formula  space group  system  functional  remark  result
rhombohedral CdSb2S4  R-3m  -  r²SCAN+D3(BJ)  -  V/N 23.0 A^3/atom
rhombohedral Zr2WTi2C5  R3m  R3m ordered phase, 12% dissimilar pairs  r²SCAN+SOC  doubtful: it includes the strain energy of another functional's geometry  formation enthalpy -0.81 eV per atom
orthorhombic CoPd2  Immm  (001) in-plane biaxial strain of +2.25%  DFT-PBEsol  doubtful  strain energy 13.51 meV/atom
monoclinic Na2LaYSe4  P2/m  -  hybrid DFT (HSE06)  -  theoretical bandgap energy 2.82 eV
BAl6P2As5  Imm2  +0.5% biaxial strain in the (001) plane  TASK  -  theoretical smallest direct gap 1.278 eV
V2Au  C2/m  -  DFT (r2SCAN)  -  B0 184 GPa
Y2SnGeO7  Cm  -  hybrid DFT (HSE06)  -  theoretical bandgap energy 5.29 eV
Hf2NbSb  P4/mmm  -  PET-OMat-S (machine-learned potential)  -  V/N 20.9 A^3/atom
rhombohedral InCoS2  R-3m  -  DFT (LDA)  -  theoretical bandgap energy 0.00 eV
tetragonal Li3PSe4  I-42m  -  DFT (r2SCAN)  -  theoretical smallest direct gap 2.330 eV
monoclinic Ti3NbAl8  Cm  under uniaxial strain of +2% in the [010] direction  LAK  -  DOS near EF (about ±0.4 eV) 0.388 states/eV per atom
Hg2Zn2S3Te  R3m  -  HLE16  -  theoretical bandgap energy 0.00 eV